Interstitial H in GaAlSb2 [P-4m2] (an ordered alloy) was studied in r2SCAN+rVV10, where its nearest-neighbour distance d_NN of H (neighbour: Sb), charge +1 equals 1.74 angstrom and its nearest-neighbour distance d_NN of H (neighbour: Al), charge -1 equals 1.81 angstrom.